Simulation summary

At the r2SCAN level, SrCa2Mg2Ga2 (11-20) [R-3m] (9.7 Å thick film) shows an average nearest-neighbour interatomic distance of 2.941 Å, a distance between the top and bottom atomic planes of the slab of 8.010 Å and a minimum interatomic distance of 2.708 Å.
According to MACE-MPA-0 (machine-learned potential), Ta2Nb [I4/mmm] has a G_VRH of 27.14 GPa, a polycrystalline Young's modulus (Hill) of 77.60 GPa, a single-crystal elastic constant C11 of 237.1 GPa, a single-crystal elastic constant C12 of 159.8 GPa, a single-crystal elastic constant C13 of 158.4 GPa and a single-crystal elastic constant C33 of 232.6 GPa.
According to PBEsol, a Ga_Al center in TaCu2Al [P4mm] (1/8 substitution) has a density of states within about 0.4 eV of the Fermi energy of 0.380 states/eV per atom.
According to PBEsol, the (110) surface of Zr3Pd5 [P4/mmm] (9.7 Å film) has a density of states within about 0.2 eV of the Fermi energy of 0.662 states/eV per atom.
According to r2SCAN, a Sn_Al center (site 3 of 3) in In3Al3PAs5 [R3] (1/6 substitution) has a unit-cell parameter a of 7.237 Å, a cell length c of 20.45 Å, an average bond length at the dopant site (4 nearest neighbors) of 2.721 Å and a relative change in volume per atom of 2.570 %.
According to optB86b-vdW, NbFeNi2 (100) [I4/mmm] (9.0 Å thick film) has a magnetization M of 0.37 Bohr magnetons per atom.
According to HSE06, a Hf_Ti center in Ti6Al2N [Fm-3m] (1/24 substitution) (remark: doubtful: the cells may differ in a second way, such as a distortion that only some of them made, so their differences needn't come from the stated change) has a substitution energy of 0.08 eV.
At the r2SCAN level, the (100) surface of Nb8V2Mo [C2/m] (7.5 Å film) shows a density of states within about 0.2 eV of the Fermi energy of 1.258 states/eV per atom.
According to optB88-vdW, a two-dimensional structure of Hf3S2SeTe3 [P31m] (2L) has an energy of cleavage of 0.40 J m⁻².
According to r2SCAN, Co4Cu (0001) [R-3m] (10.1 Å thick film) has a magnetization M of 1.40 Bohr magnetons per atom.
According to PBEsol, Mg5Hf3 (110) [P4/mmm] (11.0 Å thick film) has a work function φ of 3.75 eV.
At the r2SCAN level, InAl5As6 [R3] shows a unit-cell parameter a of 7.018 Å and a cell length c of 20.00 Å.
At the HSE06 level, Ba2CN2I2 [C2/m] shows a unit-cell parameter a of 10.64 Å, a cell parameter along the b axis of 4.768 Å, a cell length c of 8.459 Å, a density of 4.417 g/cm^3, an average nearest-neighbour interatomic distance of 2.326 Å and a β (conventional cell) of 95.22 deg.
According to PBEsol, a neutral V_Cu center (12-fold site) in Cu7Zn2 [P-62m] (27-atom cell, Zn-rich growth conditions) (remark: doubtful) has a formation energy E_f of 0.87 eV.
According to HSE06, Sc2ZnAl3 [P63/mmc] has a density of states within about 0.4 eV of the Fermi energy of 0.548 states/eV per atom.
According to PET-OMat-S+D3(BJ) (machine-learned potential), CdHg4S2Se3 [Imm2] has a G_VRH of 14.32 GPa, a polycrystalline Young's modulus (Hill) of 39.27 GPa, a Poisson's ratio (Hill) of 0.371, an isotropic aggregate VP of 3.110 km s⁻¹, a polycrystalline shear wave velocity of 1.406 km s⁻¹ and a Debye temperature (elastic) of 155.7 K.
According to PBEsol, a neutral C-on-Si antisite (site 1 of 2) in MoSi2C3 [P63mc] (48-atom cell, from the pure elements) has a formation energy E_f of 3.68 eV.
According to r2SCAN+SOC, a Se_Sb center (site 5 of 5) in Ga5AlPSb5 [P1] (1/10 substitution) has a calculated E_LUMO − E_HOMO of 0.000 eV.
At the PET-MAD-S 1.6 (machine-learned potential) level, a S_Se center (site 2 of 2) in La4SbSe3 [Pmmm] (1/12 substitution) shows a substitution energy of -0.18 eV.
According to PBEsol, Ti5WMn4 [P4/mmm] has a formation enthalpy of -0.20 eV atom⁻¹.
According to vdW-DF3-opt2, a neutral Te_i center in Hg2Zn5Te7 [I-4m2] (28-atom simulation cell, with respect to the elemental phases) (remark: doubtful: it includes the strain energy of another functional's geometry) has a formation energy E_f of 1.27 eV.
At the HSE06 level, an Au_Pt center in PtCoO2 delafossite (1/7 substitution) (remark: doubtful: it includes the strain energy of another functional's geometry) shows a substitution energy of 1.32 eV.
According to r2SCAN, Nb substituting for Cd in CdIn2O4 [I41/amd] (1 in 4) has a calculated widest band gap in the vicinity of the Fermi level of 1.330 eV and a calculated E_LUMO − E_HOMO of 0.000 eV.
According to SevenNet-0 (machine-learned potential), HfCuGeSi [P4/nmm] has a volume of 15.8 Å³ per atom.
At the PET-OMat-S (machine-learned potential) level, NaCu4Se2S2 [P3m1] shows a volume of 18.3 Å³ per atom.
At the OFR2 level, a neutral V_Cu center (next to 8 Al and 3 Cu) in Ni2Cu4Al9 [P-3m1] (45-atom simulation cell, with respect to the elemental phases) (remark: doubtful: it includes the strain energy of another functional's geometry) shows a formation energy E_f of 0.71 eV.
According to SevenNet-l3i5 (machine-learned potential), CrCoB (110) [Fmmm] (7.1 Å thick film) has a surface energy of 3.00 J m⁻².
At the r2SCAN level, a Zr_Ta center in gamma-Ba4Ta2O9 [P63/m] (1/4 substitution) shows a unit-cell parameter a of 6.138 Å, a cell length c of 16.34 Å, an average bond length at the dopant site (3 nearest neighbors) of 2.001 Å and a relative change in volume per atom of 0.219 %.
According to PBEsol, Zr4ZnGa (101) [P4/mcc] (4.1 Å thick film) has a surface energy of 1.79 J m⁻².
According to vdW-DF2, a thin (010)-oriented layer of Mg2NiGa3 (slab thickness of about 8 Å, surface indexed in the ordered cell) (remark: doubtful) has a density of states within about 0.2 eV of the Fermi energy of 0.387 states/eV per atom.
At the EAM (force field) level, WPt5 [R32] shows a lowest ω_opt(Γ) (< 0 if imaginary) of 49.36 cm⁻¹.
According to r2SCAN, Fe3Co2Pt4 (001) [C2/m] (15.0 Å thick film) has a magnetization M of 1.65 Bohr magnetons per atom.